Simulation summary

- VMoNbS6, freestanding sheet: HSE06 theoretical largest gap near EF 1.224 eV, theoretical HOMO-LUMO energy gap ΔEHL 0.413 eV
- Cs2NiH4 (100) surface [I4/mmm, tetragonal], 12.2 Å thin film: PBEsol IP 3.0 eV
- Ti2Rh9Zn [P4/mmm], neutral Ti vacancy, 48-atom cell, from the pure elements: PET-MAD-S 1.6 (machine-learned potential) defect formation enthalpy ΔHf 5.1 eV
- double perovskite La2ZnRhO6: HSE06 theoretical VBM–CBM gap 1.5 eV
- MgHf2C [R3m, rhombohedral], substitutional B impurity at the C site, on 1 of 7 sublattice sites: r2SCAN D(E) averaged from about 0.4 eV below to about 0.4 eV above EF 0.610 states/eV per atom
- Ti2RhNiSb2 (11-20) surface [R3m, rhombohedral], 6.3 Å thin film: HSE06 theoretical VBM–CBM gap 0.0 eV
- BaMg2AuAg [I4mm, tetragonal]: PET-OMAD-S (machine-learned potential) softest optical mode frequency at q = 0 (negative if unstable) 69.56 cm-1
- D019 Fe3Ge (10-10) surface [P63/mmc, hexagonal], 8.8 Å thin film: r2SCAN E_vac − EF 4.7 eV